* In11Ni6La5(100) slab [Cmmm], terminated by In over 2 La: r2SCAN work function 3.20 eV
* InCo2Y4Ge4(100) slab [C2/m], terminated by half a layer of In over Ge: r2SCAN work function 3.95 eV
* TbZnSn [P63/mmc], (10-10) surface, ending in 0.5 Tb (out of 2 Tb) over Zn (out of ZnSn), Sn (out of ZnSn), 1.5 Tb (out of 2 Tb) and ZnSn: r2SCAN work function 3.18 eV
* NiAs-type TiSb [P63/mmc], (10-12) surface, ending in Sb over 2 Ti: r2SCAN work function 4.12 eV
* Sc3RuSi3 [Pnma], (100) surface, ending in Sc over RuSi: r2SCAN work function 3.74 eV
* Hf5S8(20-1) slab [C2/m], terminated by 4 S over 4 Hf: r2SCAN work function 5.07 eV
* Cu2Zr2Si2AsP(001) slab [P4mm], terminated by As over Zr: r2SCAN work function 5.23 eV
* Al4FeY2Ge2(101) slab [I4/mmm], terminated by Al over Ge: r2SCAN work function 4.02 eV
* Ga4Co3(01-12) slab [R-3m], terminated by 2 Ga over 2 Co: r2SCAN work function 4.68 eV
* Au6ScY(010) slab [Pmm2], terminated by YAu over 2 Au: r2SCAN work function 2.87 eV
* CuTiSi2(001) slab [P4/nmm], terminated by 2 Cu over Si: r2SCAN work function 4.75 eV
* ScZr2Cu3Al3 [Amm2], (011) surface, ending in Zr over Cu: r2SCAN work function 3.52 eV
* ThRhSi3 [I4mm], (101) surface, ending in Si over Si and Rh: r2SCAN work function 4.89 eV
* NiEr2As2(10-10) slab [P63/mmc], terminated by As (out of Er2As) over 2 Er (out of Er2As) and Ni2As2: r2SCAN work function 3.90 eV
* NbCoSi [Pnma], (100) surface, ending in Nb over Nb: r2SCAN work function 3.76 eV
* Ba5Ag2 [C2/c], (001) surface, ending in BaAg over Ba: r2SCAN work function 2.44 eV
* CuBaN(001) slab [C2/c], terminated by half a layer of Ba over Ba and N: r2SCAN work function 2.02 eV
* InPdTb(10-10) slab [P-62m], terminated by In over Pd: r2SCAN work function 4.20 eV
* GaIr2BaP(001) slab [I4mm], terminated by Ga over 2 Ir: r2SCAN work function 4.56 eV
* Zr6ON2(112) slab [Pnnm], terminated by Zr over Zr and N: r2SCAN work function 3.37 eV
* Ni20AlB14 [Fm-3m], (111) surface, ending in B over 3 Ni: r2SCAN work function 5.21 eV
* SnHgAg2Te2S2(111) slab [Fmm2], terminated by half a layer of Te over Hg: r²SCAN+rVV10 work function 5.24 eV
* Sr2Rh [Fm-3m], (111) surface, ending in Sr over Rh: r2SCAN work function 2.39 eV
* Ga5Ni(001) slab [I4/mcm], terminated by Ga over 2 Ga: r2SCAN work function 4.87 eV